First-principles data

Calculations on bct elemental tin [I4/mmm] with MACE-MPA-0 (machine-learned potential) yield a highest phonon frequency at q = 0 for the cell used in the calculation of 88.78 cm^-1.
With PBE, we obtain for AsNbO4 [Pnna] a highest phonon frequency at q = 0 for the cell used in the calculation of 909.2 cm^-1.
Calculations on manganese monoselenide [I-4m2] (-1% biaxial strain in the (110) plane) with LDA yield a highest phonon frequency at q = 0 for the cell used in the calculation of 250.3 cm^-1, a maximum spin magnetic moment on a single atom of 3.707 μB, a strain energy E_s of 0.497 meV/atom and a mean biaxial stress (tension positive) of -0.331 GPa.
With MACE-MPA-0 (machine-learned potential), we obtain for SrPbHf2O6 [P4/nbm] a highest phonon frequency at q = 0 for the cell used in the calculation of 776.7 cm^-1 and a ΔE vs. I-42m order of 1.329 meV/atom.